Ta2O5 in Cmmm; r2SCAN (remark: doubtful: it includes the strain energy of another functional's geometry); E_form -3.1 eV atom⁻¹ [experimental value: Ta2O5 (β): formation enthalpy = -489 kcal/mol (powder, 298.15 K, combustion bomb calorimetry)]
zirconium orthogermanate (ZrGeO4) in P4/nbm, #125, substitutional In impurity at the Ge site, 1 in every 4 substituted; r2SCAN; lattice parameter along the a axis 5.157 angstrom; unit-cell parameter c 4.861 angstrom; average distance from the dopant site to its 4 nearest neighbors 2.048 angstrom; change in average atomic volume 4.239 %
TiSiC2 in R3m, Al substituting for Si, under -1% of biaxial strain in the (0001) plane (on the ordered crystal's own axes), 1 in 16; LDA (remark: doubtful: it includes the strain energy of another functional's geometry); energy of substitution 1.4 eV
MnBi2Se2Te2 in R3m, #160; r²SCAN+rVV10; magnetization M 0.7 μB/atom
Ga2TeSe in P3m1; PBE+D3(BJ); hole effective mass mh* harmonically averaged over directions 0.119 m_e; Hill shear modulus 18.76 GPa; Hill Young's modulus EH 46.41 GPa; elastic stiffness constant C11 80.91 GPa; elastic stiffness constant C12 22.38 GPa
Ge2BiSbTe5 in Cm, #8; PBE; E_form -0.1 eV atom⁻¹
SrPbTi2O6 in Fm-3m, #225; SevenNet-0+D3(BJ) (machine-learned potential); Hill shear modulus 95.90 GPa; Hill Young's modulus EH 242.9 GPa; largest normal-mode wavenumber at the simulation cell's Brillouin-zone center 808.4 cm⁻¹; Poisson's ratio (Voigt–Reuss–Hill average) 0.267; longitudinal sound speed in the polycrystalline material 6.731 km s⁻¹; isotropic aggregate VS 3.797 km s⁻¹
(110) YScN2 surface in P4/mmm, #123, 7.0 Å thick layer; PBEsol; electron affinity (EA) 3.1 eV
KZnBi in P4/nmm, neutral Bi-on-Zn antisite, 24-atom cell, from the pure elements; r2SCAN (remark: doubtful); E_f 1.0 eV
(110) InGa2As3 surface in Cmc21, #36, 4.0 Å thick layer; PBEsol; computed lowest direct band-gap energy E_dir 1.986 eV
selenium(VI) oxide (SeO3) in C2/m, #12; HSE06@PBE; computed E_gap 3.8 eV
ordered PbSe0.5Te0.5 in R-3m, #166, neutral Te-on-Se antisite, pure-element reservoirs, 32-atom supercell; PET-OMat-S (machine-learned potential); E_f 0.4 eV
(100) YSc2InN4 surface in I-4m2, #119, 9.3 Å thick layer; PBE; computed E_gap 1.0 eV
Pb4SnS2Te3 in R-3m, (11-20) surface, 6.6 Å film; r2SCAN; average nearest-neighbor distance 2.875 angstrom; film thickness (nucleus to nucleus) 4.685 angstrom; shortest interatomic distance 2.514 angstrom
AlAg3 in Pm-3m, #221, neutral Al vacancy, 32 atoms per supercell; PBE (remark: doubtful); density of states N(E) averaged over approximately EF ± 0.4 eV 0.299 states/eV per atom
AlSc4N5 in R-3m, neutral N vacancy (site 3 of 3), 40-atom cell, from the pure elements; r2SCAN; E_f 4.2 eV